orthorhombic hafnium monosilicide in Pnma, #62, (111) surface plane, outer planes as cut: Si/Si/Hf/Si at depths of 0.0/0.4/1.0/1.2 Å, axes: 6.9 × 3.8 × 5.2 Å; rev-vdW-DF2 (remark: not checked against measurements); work function 4.8 eV
the gas-phase dissociation SiH(NHtBu)⁻ → SiH + NHtBu⁻; ωB97M-V//ωB97X-D3(BJ) (remark: not checked against measurements; more diffuse functions might bind the anion more; the ion is at best metastable); dissociation energy at 0 K 3.55 eV